| Formula | Case | Theory | Remark | Result |
|---|---|---|---|---|
| the aqueous reaction H2O + SiF2(OH)(SiH3) → SiF2(OH)2 + SiH4 | undissociated molecules at 1 mol/L in pure water, no explicit solvent | PBE0-D3(BJ)/SMD//B3LYP-D4 | checked against only a few measurements | Gibbs free energy of reaction at 25 °C -106.5 kJ/mol |
| HF + Si(OH)2(OSiH3)(CH2CH2CF3) reaction yielding SiH3(OH) + SiF(OH)2(CH2CH2CF3) in water | purely implicit solvation in pure water, undissociated molecules at 1 M | PBE0-D3(BJ)/SMD//B3LYP-D4 | checked against only a few measurements; the continuum hydrates HF too weakly | Gibbs free energy of reaction at 25 °C -28.3 kJ/mol |
| the aqueous reaction H2O + SiH3Br → HBr + SiH3(OH) | undissociated molecules at 1 mol/L in pure water, no explicit solvent | ωB97M-V/C-PCM//B3LYP-D4 | checked against only a few measurements | Gibbs free energy of reaction at 25 °C -2.0 kJ/mol |
| reaction H2O2 + Al(OH)2(OAlF(OH)(H2O))(H2O) → AlF(OH)(OOH)(H2O) + Al(OH)3(H2O) in water | purely implicit solvation in pure water, undissociated molecules at 1 M | ωB97M-V/SMD//B3LYP-D4 | checked against only a few measurements | Gibbs free energy of reaction at 25 °C 52.3 kJ/mol; electronic reaction energy 66.5 kJ/mol |
| the aqueous reaction H2O + Si(OH)3(OGa(OH)2(H2O)) → Si(OH)4 + Ga(OH)3(H2O) | undissociated molecules at 1 mol/L in pure water, no explicit solvent | DLPNO-CCSD(T)/CBS//B3LYP-D4 plus ωB97M-V/SMD solvation | checked against only a few measurements | Gibbs free energy of reaction at 25 °C 10.4 kJ/mol |
| aqueous reaction HF + H13FSi9 (SMILES F[Si]12[SiH2][SiH]3[SiH2][SiH]([SiH2][SiH]1[SiH2]3)[SiH2]2) → H14F2Si9 (SMILES F[Si]1(F)[SiH2][SiH]2[SiH2][SiH2][SiH2][SiH]([SiH2]2)[SiH2]1) | purely implicit solvation in pure water, undissociated molecules at 1 M | PBE0-D3(BJ)/SMD//B3LYP-D4 | checked against only a few measurements; the continuum hydrates HF too weakly | Gibbs free energy of reaction at 25 °C -84.4 kJ/mol |
| aqueous reaction H8N4Si2 (SMILES N[Si]1(N)N[SiH2]N1) + H2O → Si(OH)(NH2)2(NHSiH2NH2) | purely implicit solvation in pure water, undissociated molecules at 1 M | PBE0-D3(BJ)/SMD//B3LYP-D4 | checked against only a few measurements | Gibbs free energy of reaction at 25 °C -86.2 kJ/mol |
| SiF2(OH)(CH3) + H2O reaction yielding CH4 + SiF2(OH)2 in water | purely implicit solvation in pure water, undissociated molecules at 1 M | PBE0-D3(BJ)/SMD//B3LYP-D4 | checked against only a few measurements | Gibbs free energy of reaction at 25 °C -82.9 kJ/mol |
| process H2O2 + Zr(OH)3(NHZr(OH)3) → Zr(OH)3(OOH) + Zr(OH)3(NH2) in the aqueous phase | purely implicit solvation in pure water, undissociated molecules at 1 M | LC-ωPBE-D3(BJ)/SMD//B3LYP-D4 | checked against only a few measurements | Gibbs free energy of reaction at 25 °C -72.8 kJ/mol |
| the aqueous reaction H2O2 + SiH(OH)(GeH3)(SiH3) → H2O + Si(OH)2(GeH3)(SiH3) | undissociated molecules at 1 mol/L in pure water, no explicit solvent | ωB97M-V/C-PCM//B3LYP-D4 | checked against only a few measurements | Gibbs free energy of reaction at 25 °C -430.5 kJ/mol |
| CH3C(O)OOH + GeH4 reaction yielding CH3COOH + GeH3(OH) in water | purely implicit solvation in pure water, undissociated molecules at 1 M | ωB97M-V/C-PCM//B3LYP-D4 | checked against only a few measurements | Gibbs free energy of reaction at 25 °C -349.6 kJ/mol |
| HCl + Si(OH)2(OSiH3)2 reaction yielding SiH3(OH) + SiCl(OH)2(OSiH3) in water | purely implicit solvation in pure water, undissociated molecules at 1 M | LC-ωPBE-D3(BJ)/SMD//B3LYP-D4 | checked against only a few measurements | Gibbs free energy of reaction at 25 °C 18.3 kJ/mol |
| process HF + Sn(OH)3(OSnF(OH)2) → SnF2(OH)2 + Sn(OH)4 in the aqueous phase | purely implicit solvation in pure water, undissociated molecules at 1 M | DLPNO-CCSD(T)/CBS//B3LYP-D4 plus ωB97M-V/SMD solvation | checked against only a few measurements; the continuum hydrates HF too weakly | Gibbs free energy of reaction at 25 °C -18.9 kJ/mol |
| the aqueous reaction H2O + H10N6OSi4 (SMILES O[Si]12N[SiH]3N[SiH](N[SiH](N3)N1)N2) → H12N6O2Si4 (SMILES N[SiH]1N[SiH]2N[SiH](N1)N[Si](O)(O)N2) | undissociated molecules at 1 mol/L in pure water, no explicit solvent | r2SCAN-D4/SMD//B3LYP-D4 | checked against only a few measurements | Gibbs free energy of reaction at 25 °C -95.3 kJ/mol |
| HCl + SiH2(SiH3)2 reaction yielding SiH2Cl(SiH3) + SiH4 in water | purely implicit solvation in pure water, undissociated molecules at 1 M | r2SCAN-D4/SMD//B3LYP-D4 | checked against only a few measurements | Gibbs free energy of reaction at 25 °C -74.9 kJ/mol |
| H2O + GaCl2(AsH2)(H2O) reaction yielding AsH3 + GaCl2(OH)(H2O) in water | purely implicit solvation in pure water, undissociated molecules at 1 M | ωB97M-V/SMD//B3LYP-D4 | checked against only a few measurements | Gibbs free energy of reaction at 25 °C 2.8 kJ/mol; electronic reaction energy 22.3 kJ/mol |
| SiF(GeH3)3 + H2O reaction yielding SiF(OH)(GeH3)2 + GeH4 in water | purely implicit solvation in pure water, undissociated molecules at 1 M | ωB97M-V/SMD//B3LYP-D4 | checked against only a few measurements | Gibbs free energy of reaction at 25 °C -88.3 kJ/mol; electronic reaction energy -70.6 kJ/mol |
| aqueous reaction H2O + [Si(OH)3(OB(OH)3)]⁻ → [B(OH)4]⁻ + Si(OH)4 | purely implicit solvation in pure water, undissociated molecules at 1 M | DLPNO-CCSD(T)/CBS//B3LYP-D4 plus ωB97M-V/SMD solvation | checked against only a few measurements | Gibbs free energy of reaction at 25 °C 11.0 kJ/mol |
| aqueous reaction HF + H8OSi4 (SMILES O[SiH]1[SiH2][SiH2][SiH2]1) → SiHF(OH)(SiH2SiH2SiH3) | purely implicit solvation in pure water, undissociated molecules at 1 M | ωB97M-V/SMD//B3LYP-D4 | checked against only a few measurements; the continuum hydrates HF too weakly | Gibbs free energy of reaction at 25 °C -161.1 kJ/mol; electronic reaction energy -194.4 kJ/mol |
| the aqueous reaction HF + H12N4O2Si4 (SMILES O[Si]1(O)N[SiH2]N[SiH2]N[SiH2]N1) → SiF(OH)2(NHSiH2NHSiH2NHSiH2NH2) | undissociated molecules at 1 mol/L in pure water, no explicit solvent | ωB97M-V/SMD//B3LYP-D4 | checked against only a few measurements; the continuum hydrates HF too weakly | Gibbs free energy of reaction at 25 °C -56.0 kJ/mol; electronic reaction energy -98.7 kJ/mol |